Task: estimate the DFT (r2SCAN) result for Ta₅Ge₃C (P6₃/mcm, hexagonal).
Answer: net spin moment 0.00 μ_B/atom

Q: What does DFT (r2SCAN) give for Cs₂KGaP₂ (Ibam, orthorhombic)?
A: The net spin moment is 0.00 μ_B/atom.

Q: What does DFT (r2SCAN) give for Li₂Ni₄Al₃Sn (R3m, rhombohedral)?
A: The net spin moment is 0.00 μ_B/atom.

Q: What does r2SCAN+rVV10 give for TlInO₂ (Ima2, orthorhombic)?
A: The net spin moment is 0.00 μ_B/atom.